formula, space group, method, ε_s, experiment
defect chalcopyrite cadmium indium selenide, -, r²SCAN+rVV10, 10.1, -
Bi₂PbPo₂Te₂, R3̄m, r²SCAN+rVV10, 123.3, -
Tm3ScTe6, Fdd2, r2SCAN meta-GGA, 18.2, -
PtNa₂S₂, C2/m, r²SCAN+rVV10, 8.6, -
full-Heusler TlNa₂Sb, -, HSE06 hybrid DFT, 238.6, -
AuKS, Cmcm, r2SCAN meta-GGA, 9.7, -
LiTi2N3, Immm, r2SCAN meta-GGA, 159.0, -
TaLiO₂, P6₃/mmc, r2SCAN meta-GGA, 14.1, -
SrCaP2O7, C2, r2SCAN meta-GGA, 7.8, -
Zn3Si2S3, R3m, r2SCAN meta-GGA, 12.9, -
Bi₂LaO₄Cl, P4/mmm, r²SCAN+rVV10, 29.7, -
RaLiF₃, Pm3̄m, r²SCAN+rVV10, 11.9, -
cubic BaF2, Fm-3m, r2SCAN meta-GGA, 7.7, "static permittivity 7.33 (cubic, at 2 MHz)"
NaAlSiO4, Cc, HSE06 hybrid DFT, 5.7, "NaAlSiO4 (nepheline, P63): static permittivity 6.2 (at 50 Hz)"
NaSnBr3, R3c, r²SCAN+rVV10, 21.2, -
KSc2AsS2, P-3m1, r2SCAN meta-GGA, 18.1, -
K4BeSb2, R-3m, r²SCAN+rVV10, 7.4, -
orthorhombic calcium zirconium oxide, Pnma, DFT (PBEsol), 40.7, "static permittivity 28 (perovskite, ceramic)"
Na₁₁Te₄F₃, I4mm, r2SCAN meta-GGA, 9.8, -
TlAuZr, F4̄3m, r2SCAN meta-GGA, 25.7, -
VBe₂O₃F₃, P2₁, r2SCAN meta-GGA, 5.3, -
Lu2TeS2, R-3m, r2SCAN meta-GGA, 11.8, -
MgB₂S₄, I4̄, r2SCAN meta-GGA, 8.4, -
Rb2Ca2Si3O9, Pc, r2SCAN meta-GGA, 6.7, -